First-principles data

An O atom (bonded to 4 Hf at 2.01 to 2.80 Å; 2.6 Å into the amorphous HfO2 from the interface) in a stack of amorphous HfO₂ on an amorphous InGaZn₄O₇ substrate was studied in PBEsol ΔSCF on HSE06 geometries (remark: atoms' shifts narrowly missed their lab check; one small model of the interface; includes this model's interface dipole), where its O 1s BE shift (reference: mean peak position inside the amorphous InGaZn₄O₇ film) equals -0.74 eV, its initial-state ΔBE(O 1s) vs. mean line in the a-InGaZn₄O₇ interior equals -0.95 eV and its electronic relaxation contribution to the O 1s BE shift from the average over interior oxygen atoms of the amorphous InGaZn₄O₇ equals 0.21 eV.
Within PBEsol on HSE06 geometries, the mean line of the regular O atoms inside the amorphous Al2O3 in a stack of Al₂O₃ on the In-terminated (001) face of InP (remark: one small model of the interface) is found to have a site-to-site standard deviation of the initial-state O 1s binding energy shift of 0.36 eV.